According to rev-vdW-DF2, adsorbed MoO$_2$(CH$_3$)Cl on Mo(111) (remark: some starts fell apart, so it may be short-lived) has an adsorbate Mo–Cl bond length of 2.57 Å and an adsorbate Mo–O bond length of 2.04 Å.
At the transition-state theory on rev-vdW-DF2//r2SCAN+rVV10 level, p-toluidine adsorbed on amorphous Si3N4 with 4.3 NH2 and 4.3 NH per nm² (1.16 nm² cell, gas at 10 Pa) (remark: not checked against measurements; one patch of a glass that a learned potential made; the slab has a lower form) shows a log₁₀ of the equilibrium fractional surface coverage of the undissociated molecule at 250 °C, reactions excluded of -6.8.
At the transition-state theory on rev-vdW-DF2//r2SCAN+rVV10 level, RuO4 adsorbed on a full inhibitor layer of benzotriazole (bound by benzotriazole → C6H4N3* + ½ H2; 4.7 per nm²) on pristine Cu(111) (1.48 nm² cell) (remark: not checked against measurements; it binds more strongly between the inhibitors; the adsorbed precursor is ionized, so this holds only at about one per cell; with estimated vibrations) shows an Arrhenius desorption activation energy of the intact molecule at 250 °C of 0.51 eV, a common logarithm of k$_{des}$ in s⁻¹ for the molecularly adsorbed species leaving intact at 150 °C of 9.3, a common logarithm of k$_{des}$ in s⁻¹ for the molecularly adsorbed species leaving intact at 250 °C of 10.5 and a common logarithm of k$_{des}$ in s⁻¹ for the molecularly adsorbed species leaving intact at 350 °C of 11.3.
At the BEEF-vdW on rev-vdW-DF2 geometries level, an ordered monolayer of the alkene C13H27N (Si-H* + R-CH=CH2 → Si-CH2CH2R*, R = 11-aminoundecyl) on H–Si(100)-2×1 (two H per dimer, one on each Si) (3.38 molecules per nm², 2 per cell) (remark: not checked against measurements) shows an energy of reaction per attached molecule starting from the unfunctionalised substrate and the gas (negative if downhill) of -1.84 eV.